Simulation summary

GGA-PBEsol run on KBaRu2O6 (Pmmm) finished: longitudinal wave speed cL in a polycrystal = 6.644 km s⁻¹, transverse wave speed cT in a polycrystalline solid = 3.531 km s⁻¹, Debye temperature ΘD from the average sound velocity = 512.0 K
PET-OMAD-S (machine-learned potential) run on TiNb (Fd-3m) finished: longitudinal wave speed cL in a polycrystal = 4.429 km s⁻¹, transverse wave speed cT in a polycrystalline solid = 1.265 km s⁻¹, Debye temperature ΘD from the average sound velocity = 167.2 K; vs lab value: Ti0.5Nb0.5 (alloy, Im-3m): Debye temperature 236 K (calorimetric, read from smoothed curve through measured data, low-temperature specific heat)
GGA-PBEsol run on MoWAl (Cmcm) finished: longitudinal wave speed cL in a polycrystal = 5.655 km s⁻¹, transverse wave speed cT in a polycrystalline solid = 3.016 km s⁻¹, Debye temperature ΘD from the average sound velocity = 404.6 K
HSE06 run on YLuSbTe (C2/m) finished: longitudinal wave speed cL in a polycrystal = 3.923 km s⁻¹, transverse wave speed cT in a polycrystalline solid = 2.239 km s⁻¹, Debye temperature ΘD from the average sound velocity = 242.1 K